Formula & Space group & Case & Functional & Result \\
\hline
rhombohedral dilithium cyanamide & R-3m, rhombohedral & gap: HSE06 & the Bethe-Salpeter equation (on r²SCAN's bands) & BSE-calculated electron–hole binding energy of the lowest-lying spin-singlet exciton 1.686 eV; energy of the first bright exciton relative to the lowest singlet exciton 1332 meV; singlet–triplet energy gap ΔE$_{ST}$ 814.7 meV \\
tetragonal LiCeNSe & P4/nmm, tetragonal & - & the Bethe-Salpeter equation (on r²SCAN's bands) & BSE-calculated electron–hole binding energy of the lowest-lying spin-singlet exciton 0.156 eV; energy of the first bright exciton relative to the lowest singlet exciton 0.000 meV; total oscillator strength f$_{tot}$ of the first bright exciton 0.61 per nm³; first bright exciton's oscillator strength in its most strongly absorbed polarisation 0.9 per nm³ \\
TiHgCs2F6 & Fm-3m, #225 & - & the Bethe-Salpeter equation (on r²SCAN's bands) & BSE-calculated electron–hole binding energy of the lowest-lying spin-singlet exciton 1.233 eV; singlet–triplet energy gap ΔE$_{ST}$ 48.2 meV \\
trigonal In$_{2}$GeSiO$_{6}$ & P312, trigonal & - & the Bethe-Salpeter equation (on r²SCAN's bands) & BSE-calculated electron–hole binding energy of the lowest-lying spin-singlet exciton 0.296 eV; energy of the first bright exciton relative to the lowest singlet exciton 0.000 meV; E(first non-dark singlet) − E(S$_{1}$) 0.000 meV \\